Simulation summary

With r2SCAN ΔSCF on r2SCAN+rVV10 geometries, we obtain for a C atom (in C3H6O2; bonded to 2 O and C, and to C of the surface) of reacted EtCOOH (turned into C4H9O2 (with CH3 from the slab, on Si)) on a-SiO2 capped with 2.1 trimethylsiloxy and 2.1 OH groups per nm² (adsorption density 0.69 nm⁻²) (remark: not checked against measurements; one small patch, and a learned potential made the glass; the surface is metastable, as it has a lower form; other products may be lower) a core-level C 1s binding-energy shift (relative to C bonded to 2 O and C in gaseous EtCOOH) of -2.35 eV, an initial-state part of the C 1s shift (relative to C bonded to 2 O and C in gaseous EtCOOH) of -0.86 eV and a final-state (screening) part of the C 1s shift (relative to C bonded to 2 O and C in gaseous EtCOOH) of -1.49 eV.
With r2SCAN, we obtain for an O atom (bonded to 3 In and 1 Zn at 1.99 to 2.23 Å) in indium zinc oxide (amorphous, 2 In per 1 Zn) (sample 6, generated by quenching, no defect introduced) (remark: such values missed their lab check; a learned potential made the glass) a quadrupole coupling C_Q of ¹⁷O of 3.61 MHz and a field-gradient asymmetry η of 0.66.
Calculations on the reaction of the SiGe model cluster GeH3-SiH3 with HF2⁻ and NH4⁺ in water that breaks the Ge–Si bond (3 additional explicit water molecules, 1 M preassociated etchant, direct pathway without adduct formation) with ωB97M-V/C-PCM//B3LYP-D4 (remark: this method missed its lab check; ωB97M-V's barriers for Ge and SiGe are far above those from measured etch rates) yield a Gibbs energy barrier at 25 °C (largest rise from the reactants or any minimum reached first) of 170.5 kJ/mol and a log10 of the Eyring rate per bond in s⁻¹ (25 °C, 1 mol/L of preassociated etchant) of -17.1.
Calculations on Au on Si's site in zinc-blende SiGe (space group F-43m) (an ordered alloy, charge +1, spin 1, about C1 symmetry, nucleus: Si with 4 Ge at 2.38 to 2.42 Å, 3.98 Å from the atom with the most spin) with DD-PBE0 on HSE06 geometries (remark: the ground state is unsure; the isotropic part lacks core polarization) yield an isotropic ²⁹Si hyperfine coupling a of -4.95 MHz and an axial ²⁹Si hyperfine coupling b (A∥ = a + 2b) of -1.82 MHz.
With a mean-field microkinetic model on rev-vdW-DF2 (worse than guessing on published processes), we obtain for Mo thermal ALD process MoOF4/CH3CH2I/H2 on Mo(110) (doses: 10 Pa for 2 s then 100 Pa for 10 s then 100 Pa for 10 s, with 5 s purges) (remark: this model missed its lab check; saturation is unsure, as dense layers rebuild the surface; by-products leave only because the model's crowding weakens their binding; self-limited growth, with solid MoC favoured; not yet steady) a net Mo growth per cycle (400 °C) of 0.53 atoms/nm².
Calculations on yttrium at the niobium position in ferroelectric LiNbO3 (space group R3c) with DD-RSH-CAM yield a transition level above valence band (0/-2) of 2.26 eV and a transition level below conduction band (0/-2) of 3.94 eV.
Calculations on a silicon–silicon defect pair (Si_Hf–Si_Hf) in ferroelectric orthorhombic HfO2 (charge +1, spin 1/2, about C1 symmetry, nucleus: O with 1 Si at 1.65 Å and 2 Hf at 2.17 to 2.31 Å, 2.53 Å from the atom with the most spin) with PBEsol on HSE06 geometries (remark: a lower, rearranged state exists; the electron may be partly the host's own) yield an isotropic ¹⁷O hyperfine coupling a of -14.9 MHz, an axial ¹⁷O hyperfine coupling b (A∥ = a + 2b) of -15.8 MHz, a quadrupole coupling eQVzz/h of ¹⁷O of -3.77 MHz and a net spin on the atom (in its Voronoi cell) of 0.098 electrons.
Calculations on a gold–nitrogen defect pair (Au_Si–N_Si) in Si-I (total spin moment of 1 μB in the +1 charge state and 2 μB in the 0 charge state) with HISS (remark: the spin is unsure; such values missed their lab check) yield a vertical emission energy if radiative (electron capture at charge +1) of 1.02 eV, a vertical photoionization energy (electron release from charge 0) of 1.29 eV, a vertical emission energy if radiative (hole capture at charge 0) of 0.13 eV and a vertical photoionization energy (hole release from charge +1) of 0.40 eV.